Computed values

We ran PBE on a (11-20) film of PtCu (~10 Å thick ({110} of the parent cubic lattice), outermost Cu replaced by Co) and found that its DOS spin polarization near EF is -57.55 % and its maximum spin magnetic moment on a single atom is 2.115 Bohr magnetons. When a (111) film of NiSi2 (roughly 9 Å in thickness, outermost Si sites occupied by W) is calculated with PBEsol, the DOS spin polarization near EF is 41.56 %. When tetragonal Au4CoCuSn2 [I4mm] is calculated with PBEsol, the DOS spin polarization near EF is -45.48 % and the maximum spin magnetic moment on a single atom is 1.256 Bohr magnetons. When B2 HfCo [Pm-3m] is calculated with PBE (remark: doubtful), the DOS spin polarization near EF is 12.81 %. When the (110) surface plane of tetragonal Fe2NiNO [I4mm] (4.0 Å thick film) is calculated with PBE, the DOS spin polarization near EF is -52.12 % and the maximum spin magnetic moment on a single atom is 3.292 Bohr magnetons. We ran PBE on the (111) surface plane of L12 Pd3Fe (4.5 Å thick film) and found that its DOS spin polarization near EF is -59.14 % and its maximum spin magnetic moment on a single atom is 3.323 Bohr magnetons. When cubic Fe [Im-3m] is calculated with LDA (remark: doubtful), the DOS spin polarization near EF is 30.18 %. We ran r2SCAN+rVV10 on a sheet of monoclinic NiPS4 [C2/m] (2L) (remark: doubtful: differences from other cells or methods may come from unequal k-meshes, smearings or other settings) and found that its DOS spin polarization near EF is 99.89 %.